[hybrid DFT (HSE06)] monoclinic ZrO₂, Ir_Zr center, charge +3, spin 2, about C1 symmetry, nucleus: O with 1 Ir at 1.86 Å and 2 Zr at 2.20 to 2.26 Å, 1.86 Å from the atom with the most spin: p-orbital spin population in the atom's PAW sphere = 0.242 electrons
[hybrid DFT (HSE06)] hexagonal La₂O₃ (No. 164), Sn_La center, charge -2, spin 1/2, about C1 symmetry, nucleus: O with 5 La at 2.40 to 2.83 Å, 3.41 Å from the atom with the most spin (remark: this charge is never the stable one): p-orbital spin population in the atom's PAW sphere = 0.011 electrons
[hybrid DFT (HSE06)] wurtzite AlN (No. 186), W_Al center, charge +1, spin 1, about C3v symmetry, nucleus: N with 3 Al at 1.91 Å and 1 W at 2.09 Å, 2.09 Å from the atom with the most spin: p-orbital spin population in the atom's PAW sphere = 0.022 electrons
[hybrid DFT (HSE06)] α-Al₂O₃ (No. 167), Ga_Al–Mg_Al pair, charge +2, spin 3/2, about C1 symmetry, nucleus: O with 3 Al at 1.90 to 1.99 Å, 2.69 Å from the atom with the most spin, the higher in isotropic coupling's size of 2 such: p-orbital spin population in the atom's PAW sphere = 0.656 electrons
[hybrid DFT (HSE06)] baddeleyite-type HfO₂, C_O–Si_Hf pair, charge -1, spin 1/2, on the O site with 4 Hf at a mean 2.20 Å, about C1 symmetry, nucleus: O with 1 Si at 1.66 Å and 2 Hf at 2.06 to 2.14 Å, 2.74 Å from the atom with the most spin (remark: this charge is never the stable one): p-orbital spin population in the atom's PAW sphere = 0.009 electrons
[hybrid DFT (HSE06)] wurtzite ZnO (P63mc), Ag on Zn's site next to a vacancy of O, charge 0, spin 1/2, about Cs symmetry, nucleus: O with 4 Zn at 1.94 to 2.01 Å, 4.06 Å from the atom with the most spin, mean of 2 alike (remark: this charge is never the stable one): p-orbital spin population in the atom's PAW sphere = 0.021 electrons
[hybrid DFT (HSE06)] alpha-quartz SiO2 (P3221), Hf on Si's site next to Sn on Si's site, charge +1, spin 1/2, about C1 symmetry, nucleus: O with 1 Si at 1.62 Å and 1 Hf at 1.92 Å, 2.56 Å from the atom with the most spin: p-orbital spin population in the atom's PAW sphere = 0.039 electrons
[hybrid DFT (HSE06)] hexagonal GaN, Mn_Ga–V_N pair, charge +3, spin 2, about Cs symmetry, nucleus: N with 1 Mn at 1.91 Å and 3 Ga at 1.97 to 1.99 Å, 1.91 Å from the atom with the most spin: p-orbital spin population in the atom's PAW sphere = -0.074 electrons
[hybrid DFT (HSE06)] BN (No. 216), C_B–O_N pair, charge -1, spin 1/2, about Cs symmetry, nucleus: N with 3 B at 1.48 to 1.49 Å, 2.32 Å from the atom with the most spin: p-orbital spin population in the atom's PAW sphere = 0.054 electrons
[hybrid DFT (HSE06)] β-Ga₂O₃, Al_Ga–Li_Ga pair, charge 0, spin 1, on the Ga site with 4 O at a mean 1.84 Å and the Ga site with 6 O at a mean 2.00 Å, about C1 symmetry, nucleus: O with 1 Ga at 1.90 Å, 1 Al at 1.94 Å and 1 Li at 1.98 Å, 3.06 Å from the atom with the most spin: p-orbital spin population in the atom's PAW sphere = 0.662 electrons
[hybrid DFT (HSE06)] zircon-type ZrSiO₄, Al_Si–P_Si pair, charge +1, spin 1/2, about Cs symmetry, nucleus: O with 1 Si at 1.63 Å and 2 Zr at 2.12 to 2.31 Å, 2.79 Å from the atom with the most spin, mean of 2 alike: p-orbital spin population in the atom's PAW sphere = 0.028 electrons
[hybrid DFT (HSE06)] hafnium zirconium oxide HfZrO₄ (No. 7), Y_Zr–Hᵢ pair, polar orthorhombic phase, Hf and Zr in alternate (001) planes, charge +1, spin 1/2, about C1 symmetry, nucleus: O with 2 Hf at 2.08 to 2.13 Å, 1 Zr at 2.21 Å and 1 Y at 3.02 Å, 2.72 Å from the atom with the most spin (remark: a lower, rearranged state exists): p-orbital spin population in the atom's PAW sphere = 0.040 electrons
[hybrid DFT (HSE06)] B1 MgO, B_Mg–Ti_Mg pair, charge -1, spin 1, about Cs symmetry, nucleus: O with 5 Mg at 1.96 to 2.06 Å, 4.79 Å from the atom with the most spin: p-orbital spin population in the atom's PAW sphere = 0.032 electrons
[hybrid DFT (HSE06)] β-Si₃N₄, Pd_Si center, charge -2, spin 1, about Cs symmetry, nucleus: N with 2 Si at 1.62 to 1.64 Å and 1 Pd at 2.03 Å, 2.03 Å from the atom with the most spin, mean of 2 alike: p-orbital spin population in the atom's PAW sphere = 0.058 electrons